Computed values

| Crystal | Symmetry | Functional | Formation energy per atom [eV per atom] |
|---|---|---|---|
| USnTe | P4/nmm | r²SCAN+rVV10 | -0.75 |
| AgGa(SO4)2 | C2/m | r2SCAN | -1.43 |
| Sr<sub>2</sub>H<sub>3</sub>I | P-3m1 | r2SCAN | -1.01 |
| La<sub>2</sub>Si<sub>2</sub>O<sub>7</sub> | P2<sub>1</sub>/c | r2SCAN | -3.43 |
| LiZn(SO4)F | Pnma | r2SCAN | -1.98 |
| gillespite-type CrBaSi<sub>4</sub>O<sub>10</sub> | - | r²SCAN+U | -3.05 |
| Ti3O3N2 | Cm | r2SCAN | -2.61 |
| BiLaBa<sub>3</sub>S<sub>6</sub> | R-3c | r²SCAN+rVV10 | -2.05 |